trigonal HfReS2Te2 in P3m1, trigonal by DFT-LDA => DOS within ~0.2 eV of EF 0.774 states/eV per atom
vacancy-ordered double perovskite cesium hexachlorotungstate(IV) by GGA-PBEsol => B0 12 GPa